{"compound": "H-covered Si(001)-2×1, strained by +3.0% in its plane", "system": "reaction SiH4(g) + H* → SiH3* + H2(g) (exchange with a surface group; the molecule's Si atom gives one of its own H atoms to the leaving group, and takes the surface's) at a surface Si atom, 2.51 nm² cell", "method": "rev-vdW-DF2//r2SCAN+rVV10", "remark": "not checked against measurements", "surface reaction barrier from the adsorbed reactant, E_act [eV]": 2.21, "TS energy vs. separated reactants [eV]": 1.99, "backward barrier from the adsorbed products [eV]": 2.22, "overall barrier height, largest energy difference between any state and a later, higher one, counting desorption [eV]": 2.21}
{"compound": "model SiOCH: methylated a-SiO2, 2.8 Si-CH3 nm⁻², 1.4 OH nm⁻²", "system": "reaction O-H* + Ru(acac)3 → O-Ru(acac)2* + Hacac (Ru(acac)3 = tris(acetylacetonato)ruthenium) at a full inhibitor layer of (dimethylamino)trimethylsilane (bound by SiMe3(NMe2) + H* → SiC3H9* + C2H7N; 0.7 per nm²), 1.45 nm² supercell", "method": "r2SCAN+rVV10", "remark": "not checked against measurements; an unconfirmed saddle; crowded by its periodic images; one patch of a glass that a learned potential made; the slab may have a lower form", "E_TS − E_IS, with the adsorbed state as initial state (IS) [eV]": 1.81}
{"compound": "Si0.5Ge0.5(100), with OH on each dimer's Si and H on its Ge, on alternate sides of the row", "system": "reaction O-H* + SiMe3(NMe2) → O-SiMe3* + HNMe2 (first ligand exchange), 1.22 nm² cell", "method": "rev-vdW-DF2//r2SCAN+rVV10", "remark": "r2SCAN+rVV10 missed its lab check on barriers; one random arrangement of the alloy", "surface reaction barrier from the adsorbed reactant, E_act [eV]": 0.46, "TS energy vs. separated reactants [eV]": -0.35, "backward barrier from the adsorbed products [eV]": 0.90}
{"compound": "β-Si3N4(0001) with 6.0 OH/nm² and 6.0 NH/nm²", "system": "reaction EtOH → OEt* + H* (by O-H scission, opening one of the surface's Si-N bonds; EtOH = ethanol), 1.50 nm² supercell", "method": "rev-vdW-DF2//r2SCAN+rVV10", "remark": "r2SCAN+rVV10 missed its lab check on barriers; the slab has a lower form", "E_TS − E_IS, with the adsorbed state as initial state (IS) [eV]": 2.25, "apparent activation energy relative to the separated reactants [eV]": 1.52}